Calculations on a neutral Sc vacancy in YSc2Al3N6 (P-3m1) (48-atom cell) with r²SCAN+rVV10 (remark: doubtful: the moment doesn't fit the electron count, so bands are partly filled on this k-mesh) yield a total spin moment per cell of 2.058 μ_B and a maximum site-projected spin moment of 0.345 μ_B.